DFT results

ordered Hf₀.₅Zr₀.₅O₂ (Pc, no. 7), W–La defect pair (W(Hf)–La(Zr)), polar orthorhombic phase, Hf and Zr in alternate (001) planes, charge -3, spin 1, about C1 symmetry, nucleus: Zr with 7 O at 2.06 to 2.22 Å, 3.46 Å from the atom with the most spin by PBEsol on HSE06 geometries (remark: hardly checked against measurements for such a metal; the isotropic part is numerically unsure by about 3 MHz; the isotropic part lacks core polarization) => isotropic ⁹¹Zr HFCC -8.95 MHz
monoclinic ZrO2 (P21/c), F on O's site next to Mg on Zr's site, charge 0, spin 1/2, on the O site with 3 Zr at a mean 2.09 Å, about C1 symmetry, nucleus: Zr with 7 O at 2.03 to 2.26 Å, 2.2 Å from the atom with the most spin by PBEsol on HSE06 geometries (remark: this charge is never the stable one; the isotropic part is numerically unsure by about 3 MHz; the isotropic part lacks core polarization) => isotropic ⁹¹Zr HFCC 8.90 MHz